First-principles data

N-on-O substitutional defect near the amorphous HfO2/amorphous In2O3 heterointerface, in the amorphous In2O3, 0.6 Å away from interface 1 by TASK (remark: one site in one model; one charge is only metastable; the glass itself may hold the carrier; includes a wider rearrangement of the stack; the same calculation in HSE06 missed its lab check) => (+2/+1) charge transition level above the VBM of amorphous In2O3 2.12 eV